A complex of silicon on the hafnium site and silicon on the hafnium site in zircon-type hafnium(IV) silicate (q = +2, point group C1) was studied in r²SCAN (remark: further local modes may be missing), where its mean Si–O bond length over 2 bonds for the other of the two Si atoms in the defect equals 1.599 angstrom, its average Si–O bond length over 3 bonds to one of the two Si atoms in the defect equals 1.614 angstrom and its total spin moment m_spin equals 2 μB.